When AsH$_3$ adsorbate on Si(111) with a complete Si–Cl termination layer (0.87 intact molecules per nm²) is calculated with r²SCAN+rVV10, the nearest nonbonded approach of adsorbate As to surface Cl is 3.81 Å and the largest Δr(As–H) upon adsorption is 0.002 Å. When brittle cleavage along a (111) sheet of Ni solutes occupying Ir lattice sites in Ir [Fm$\bar{3}$m] (Ni coverage 3.91 atoms nm⁻² or 1 per 4 primitive 1×1 cells, no net cell charge, cleavage through a 2.22 Å interlayer gap) is calculated with r²SCAN (remark: r2SCAN probably overstates the clean faces' magnetism), the unrelaxed W$_{sep}$ at large separation is 5.149 J m⁻². We ran HSE06 on r²SCAN geometries on an In atom (bonded to 5 O; to 6 O without the defect; 2.56 Å from the defect) at an O vacancy (charge +2; the missing O was bonded to 2 In and 2 Zn; nearest metals In at 2.3 Å, In at 2.6 Å, Zn at 2.7 Å, Zn at 3.0 Å and Zn at 3.1 Å) in amorphous In-Ga-Zn-O (In:Ga:Zn = 2:1:3) (remark: such values missed their lab check, which had only other elements; a learned potential made the glass) and found that its quadrupole coupling constant C_Q of ¹¹⁵In is -256 MHz. We ran DD-r²SCAN on the Sn–H complex ($\mathrm{Sn_{C}}$–$\mathrm{H_{i}}$) in diamond (C) (total magnetic moment 1 μB for q = 0 and 0 μB for q = -1) (remark: the pair isn't bound at some charges; such values missed their lab check) and found that its 0 K emission peak width (FWHM) for capture of a CBM electron by the 0 charge state is 0.34 eV and its emission FWHM at 0 K for hole capture in charge state -1 is 0.30 eV. When a perfect crystal of hcp Ru (loaded normal to the (10$\bar{1}$1) plane at 0 K, laterally constrained and unsheared, in its minimal cell (no slip allowed)) is calculated with GGA-PBEsol (remark: not checked against measurements), the ideal tensile strength σ$_{max}$ (peak normal stress) is 49.9 GPa. When β-Si$_3$N$_4$(10$\bar{1}$0) with 4.5 NH$_2$ per nm² and 4.5 NH per nm², after exchanging 3.0 NH$_2$ per nm² for F (1.32 nm² surface cell) is calculated with r²SCAN+rVV10, the initial-state mean Bader charge of the surface silicon atoms that go on to bond 1 added F is 3.21 e, the mean net atomic charge (Bader) after modification, surface Si with 1 added F neighbours is 3.26 e, the d$_{bb}$(Si–N), mean over intact back bonds, before modification, surface Si bonded to 1 added F is 1.733 Å and the average backbond length to N after the modification for surface Si bound to 1 of the added F (intact backbonds only) is 1.712 Å. We ran r²SCAN-D4/SMD//B3LYP-D4 on Si–Si bond oxidation in Si(SiH$_3$)(OH)$_2$-SiH$_3$ (Si cluster model) by aqueous HO$_2$⁻ (6 more waters included explicitly, 1 mol dm⁻³ etchant, oxidation proceeds stepwise) (remark: this method missed its lab check) and found that its ΔG‡(25 °C, largest rise from reactants or any earlier minimum) is 36.4 kJ mol⁻¹ and its log10 of the Eyring rate constant per bond (s⁻¹) at 25 °C and 1 M etchant is 6.4. When Li interstitial at the a+c mixed threading dislocation core in AlN (aluminum nitride) [P6$_3$mc] (b = 1/3⟨11-23⟩, line direction [0001], slip plane (1$\bar{1}$00), lowest-energy core found, one defect every 10.0 Å along the line) is calculated with HSE06 on r²SCAN geometries (remark: not checked against measurements), the equilibrium charge state q at the dislocation core for E$_F$ = E$_{VBM}$ + E$_g$/2 is 0.00 e, the lowest-formation-energy charge state in the bulk crystal, E$_F$ at midgap is 1 e, the core-site defect level (+1/0) above bulk E$_v$ is 2.49 eV and the core-site defect level (0/-1) above bulk E$_v$ is 2.85 eV. We ran r²SCAN on the Y–H complex ($\mathrm{Y_{Al}}$–$\mathrm{H_{i}}$) in α-Al$_2$O$_3$ [R$\bar{3}$c] (in the q = +1 charge state) (remark: such values missed their lab check, which had only other elements) and found that its initial-state Al 2p BE shift vs. pristine bulk (one atom at 2.1 Å from the defect center, lower-valued of 2 distinct environments there) is 0.50 eV, its initial-state Al 2p core-level binding energy shift relative to the pristine crystal for an atom 2.1 Å from the defect center (higher value of 2 inequivalent site types at that distance) is 0.60 eV, its initial-state Al 2p BE shift vs. pristine bulk (one atom, 2.7 Å from defect center) is 0.60 eV and its initial-state Al 2p BE shift vs. pristine bulk (one atom, 3.9 Å from defect center) is 0.37 eV. We ran HSE on a regular Ge-O bond near the interface of HfO2 on Ge(001) (0.0 Å into the Ge from interface 1, the upper (001) face of Ge against HfO2, total charge 0, reaction: Ge-O + H2 → Ge-H + H-O) (remark: one path at one site in one model; the bonds that change differ from those named; an end point may not be fully relaxed; the path dips below its start; not checked against measurements) and found that its E$_{IS}$ relative to neutral site + H$_2$(g) is 0.22 eV. When *CH$_3$OH → *CH$_3$O + *H on N(CH$_3$)$_2$*-precovered Mo(110), 4.5 N(CH$_3$)$_2$* nm⁻² (surface cell area 1.12 nm²) is calculated with harmonic transition-state theory on RPBE//rev-vdW-DF2 (remark: the layer rearranges into a higher form than its reference, and a lower one may exist), the log10 of the site-normalized backward rate constant in s⁻¹ at unit coverages, 300 °C is -1.2. We ran PBE0-D3(BJ)//ωB97X-D3(BJ) on the product adduct in the gas-phase ligand-exchange reaction of AlHCl$_2$ with SiH$_4$ to give AlH$_2$Cl and SiH$_3$Cl (total electron spin 0) (remark: not checked against measurements) and found that its H(298 K) − ΣH(free reactants, 298 K) is 31.6 kJ mol⁻¹. When O_i point defect near the interface of a-HfO$_2$ on a-In$_2$O$_3$ (3.1 Å inside a-HfO$_2$ from interface 1, Hf coordination number 3 (q = 0) and 3 (q = -2)) is calculated with HSE (remark: one site in one model; one charge is only metastable; includes a wider rearrangement of the stack; the defect moves or rebonds away from this site; not converged with the cell's size; its depth differs with its charge; this method missed its lab check), the 0/-1 trap level above the valence band edge of amorphous In$_2$O$_3$ is 2.28 eV, the (0/-1) charge transition level below the CBM of amorphous In$_2$O$_3$ is -0.25 eV, the 0/-1 trap level above the valence band edge of amorphous HfO$_2$ is 2.55 eV and the (0/-1) charge transition level below the CBM of amorphous HfO$_2$ is 3.00 eV. When t-HfO$_2$:La (P42/nmc) with 6.25% La on the cation sublattice and 1.56% charge-compensating V_O on the O sublattice (polar-phase (001) in-plane lattice, ε$_∥$ = 0%, this phase in its lowest-energy epitaxial orientation, single quasirandom Hf$_{30}$La$_2$O$_{63}$ supercell) is calculated with r²SCAN+rVV10 (remark: the tetragonal cell is distorted, and is tetragonal only on average), the mean Z* of La is 4.24 e, the mean Z* of Hf is 5.19 e and the mean Z* of O is -2.61 e. We ran HSE06 ΔSCF on r²SCAN geometries on N on O's site next to Ti on Hf's site in monoclinic HfO2 [P21/c] (charge +3, on the O site with 3 Hf at 2.04 to 2.14 Å, atom: N with 2 O at 1.44 to 1.46 Å, 1 Ti at 1.99 Å and 2 Hf at 2.47 to 2.81 Å, part of the defect) (remark: such values missed their lab check) and found that its ΔE$_B$(N 1s) relative to N_O (q = -1) is 6.81 eV. We ran r²SCAN on HSE06 geometries on P on Si's site next to a vacancy of C in 3C-SiC [F-43m] (3C polytype, charge +2, spin 1/2, about C3v symmetry, nucleus: P with 3 C at 1.82 Å, part of the defect and with the most spin) (remark: the isotropic part lacks core polarization) and found that its ³¹P Fermi contact hyperfine constant is 1076 MHz and its anisotropic part of the ³¹P hyperfine tensor, (A∥ − a$_{iso}$)/2 is 139 MHz. When Ca on Ga's site in zinc-blende GaP [F-43m] is calculated with r²SCAN, the nearest-neighbor Ca-P distance (charge state 0) is 2.62 Å, the off-center displacement of Ca (charge state 0) is 0.70 Å, the nearest-neighbor Ca-P distance (charge state -1) is 2.58 Å and the off-center displacement of Ca (charge state -1) is 0.21 Å. When the B–N complex ($\mathrm{B_{Ga}}$–$\mathrm{N_{i}}$) in wurtzite GaN [P6$_3$mc] (charge 0, Cs symmetry, local vibrational mode: the 3rd highest of 10) is calculated with RPBE at r²SCAN's lattice, the wave number within the harmonic approximation is 792 cm-1. We ran GGA-PBEsol on amorphous Ru36Ta54C10 (melt-quenched) (remark: a learned potential made the glass) and found that its shortest C–C nearest-neighbor distance is 2.81 Å, its shortest C–Ru nearest-neighbor distance is 1.98 Å, its shortest C–Ta nearest-neighbor distance is 2.05 Å, its shortest Ru–Ru nearest-neighbor distance is 2.45 Å, its shortest Ru–Ta nearest-neighbor distance is 2.40 Å and its shortest Ta–Ta nearest-neighbor distance is 2.63 Å. We ran PBE0-D3(BJ)/SMD//B3LYP-D4 with 12 explicit outer waters on the aqueous equilibrium [Fe(NO3)(H2O)5]⁺ ⇌ [Fe(NO3)(OH)(H2O)4] + H⁺ (ligand, in any protonation state: nitrate) (remark: the same calculation in ωB97M-V/SMD missed its lab check; the method's mean absolute error on like measurements is 2.2 log units) and found that its acid dissociation exponent at 25 °C is 4.2. When the gas-phase protolysis ScCp2Cl + HBr → ScCp2Br + HCl is calculated with collision-limit rate theory on PW6B95-D3(BJ)//ωB97X-D3(BJ) (remark: the same calculation in ωB97M-V missed its lab check on rates; no saddle was found, and the real rate may be far lower), the log10 of the upper-bound bimolecular rate constant in cm³/(molecule·s) at 100 °C (high-pressure limit) is -9.7, the log10 of the upper-bound bimolecular rate constant in cm³/(molecule·s) at 200 °C (high-pressure limit) is -9.7, the log10 of the upper-bound bimolecular rate constant in cm³/(molecule·s) at 300 °C (high-pressure limit) is -9.7 and the log10 of the upper-bound bimolecular rate constant in cm³/(molecule·s) at 400 °C (high-pressure limit) is -9.7. When the aqueous equilibrium [Co(C2H8N2)2(H2O)2]²⁺ + C2H8N2 ⇌ [Co(C2H8N2)3]²⁺ + 2 H2O (ligand, in any protonation state: ethylenediamine) is calculated with ωB97M-V/SMD//B3LYP-D4 with no outer waters (remark: this method missed its lab check; the method's mean absolute error on like measurements is 9.3 log units), the log K for binding at 25 °C is 8.4 and the standard reaction Gibbs energy at 25 °C is -47.7 kJ mol⁻¹. When an O atom (bonded to 1 In and 3 Zn; 3.30 Å from the defect) at interstitial H (charge -1; as a hydroxyl; nearest metals Zn at 2.5 Å, In at 2.5 Å, Zn at 2.5 Å, In at 2.6 Å and Zn at 2.6 Å) in non-crystalline InGaZnO$_4$ formed by cooling at 3 kelvin per picosecond is calculated with LAK on r²SCAN geometries (remark: such values missed their lab check; a learned potential made the glass; it may ionize in a larger cell; metals trap two of the electrons, and in HSE06 such forms are almost never as stable as charge +1; includes a lasting rearrangement of the glass), the ¹⁷O quadrupolar coupling constant C_Q is 3.97 MHz. We ran HSE on V_O with added H near the a-HfO$_2$/a-Al$_2$O$_3$ interface (a-HfO$_2$ side of interface 1, d = 1.9 Å) (remark: one site in one model; the passivant doesn't stay bonded at the defect; its depth differs with its charge) and found that its M$_{tot}$ (spin) for charge state +2 is 1 Bohr magnetons, its distance from the H atom to its nearest bonded neighbor, O, in the +2 charge state is 0.993 Å, its IAO charge of the H atom, charge state +2 is 0.32 e and its maximum Hirshfeld spin moment on a single atom (Hf), charge state +2 is 0.30 Bohr magnetons. When a slab model of the orthorhombic Pca21 ZrO$_2$ (111) surface (free-standing, 6 cation layers) (polar axis c, OH⁻ and H⁺ added on the positive and negative faces (1 × each), co-doped 2 Y for Zr and 1 O vacancy per 46 Å² cell, dopants in the negative face's top cation layer) is calculated with one-shot HSE06 on r²SCAN+rVV10 orbitals and geometries (remark: the same calculation in r2SCAN+rVV10 missed its lab check; includes a lasting rearrangement of the host), the Y segregation energy relative to the slab centre (negative if favourable) is -0.636 eV per Y. When an isolated [110] nanowire with a diameter of 1.36 nm, made of Sc-Al compound ScAl [Pm$\bar{3}$m] (wire stoichiometry Al$_{18}$Sc$_{18}$, 36 atoms in the 1D unit cell, temperature 300 K, axial current flow) is calculated with RPBE on rescaled r²SCAN geometries (remark: not checked against measurements; functionals differ widely on its moments), the conductance in the ballistic limit is 4.09 G₀, the ballistic Landauer conductance per cross-sectional area G/A is 0.214 ×10¹⁵ S/m², the Sharvin conductance per unit area relative to the bulk value is 0.552, the ratio of electrical conductivity to that of the bulk for a common constant relaxation time is 0.194 and the majority-spin fraction of the ballistic conductance is 54 %. When an O atom (bonded to H and C, and to Ti of the surface; donating an H bond to F) of intact adsorbed MeOH on fluorinated rutile-type TiO$_2$(110) with 5.2 F/nm² in on-top sites and 5.2 F/nm² in bridge sites (coverage = 0.87/nm2) is calculated with r²SCAN+rVV10 (remark: one of several forms of this termination; the surface is metastable, as it has a lower form), the internuclear distance of the oxygen-hydrogen bond is 0.98 Å, the internuclear distance of the oxygen-carbon bond is 1.44 Å, the O–Ti bond length to the surface is 2.18 Å, the length of the hydrogen bond donated to fluorine, measured between H and the acceptor is 1.71 Å and the vertical offset Δz from the highest non-H atom of the pre-adsorption surface is 0.5 Å. When Ga substituting for Si near the SiO$_2$/GaN interfaces on both polar faces (GaN(0001)/a-SiO$_2$, Ga face, interface 1, 2.0 Å into a-SiO$_2$, site coordinated by 4 O) is calculated with r²SCAN (remark: one site in one model; the same calculation in HSE06 missed its lab check), the defect transition level (0/-1) above E$_V$ of GaN is 0.44 eV. When the nitrogen vacancy with added chlorine near the interface between Si$_3$N$_4$ and (001) silicon (0.1 angstroms inside the silicon from interface 1) is calculated with TASK (remark: one site in one model; shallow levels aren't counted; the defect moves or rebonds away from this site; includes a wider rearrangement of the stack), the charge state stable for all Fermi levels in the Si band gap is 0.00 e. When an interfacial N dangling bond backed by three Ga, with F added, in Al$_2$O$_3$/GaN(0001) (distance from interface 2 1.3 Å, within GaN, (000$\bar{1}$) N-face in contact with Al$_2$O$_3$) is calculated with r²SCAN (remark: one site in one model; the site was built around H, so may be tight; a lower structure may be missing; the passivant doesn't stay bonded at the defect; the defect moves or rebonds away from this site; not checked against measurements), the binding energy E$_b$ referenced to an isolated F atom, positive for a bound state, with the defect charge unchanged at -1 is 2.86 eV and the F binding energy E$_b$ (free-atom reference, positive if bound, E$_F$ at GaN midgap) is 2.86 eV. We ran transition-state theory on RPBE//r²SCAN+rVV10 on the reaction O-Y(MeCp)2* + O3 → O-Y(MeCp)(MeCpO3)* (oxidant's insertion; following O-H* + Y(MeCp)3 → O-Y(MeCp)2* + MeCpH; the grafted Y is bonded to one O and one OH of the surface) on alpha-cristobalite SiO$_2$ (101) surface, single silanol coverage 4.9 /nm² (1.63 nm² surface cell) (remark: not checked against measurements; an electron probably moves on adsorption; its electronic state is in doubt; one determinant describes ozone poorly; the surface has already gained unpaired spins) and found that its lg(k/s⁻¹), adsorbed state → TS, at 100 °C is 5.4, its lg(k/s⁻¹), adsorbed state → TS, at 200 °C is 6.6, its lg(k/s⁻¹), adsorbed state → TS, at 300 °C is 7.5 and its lg(k/s⁻¹), adsorbed state → TS, at 400 °C is 8.0. We ran r²SCAN on an As dangling bond (backed by one Al, one Ga and one In) with added S near the interface of Al$_2$O$_3$ on As-terminated In$_{0.5}$Ga$_{0.5}$As(001) (interface 2: In$_{0.5}$Ga$_{0.5}$As(001)/Al$_2$O$_3$, lower In$_{0.5}$Ga$_{0.5}$As face, As termination, 0.8 Å into In$_{0.5}$Ga$_{0.5}$As) (remark: one site in one model; the defect moves or rebonds away from this site; the site was built around H, so may be tight; a lower structure may be missing; the passivant also bonds to other atoms; not checked against measurements) and found that its binding energy E$_b$ referenced to an isolated S atom, positive for a bound state, with the defect charge unchanged at +1 is 3.11 eV and its S BE w.r.t. isolated atom (Fermi level at In$_{0.5}$Ga$_{0.5}$As VB maximum, positive = bound) is 3.39 eV.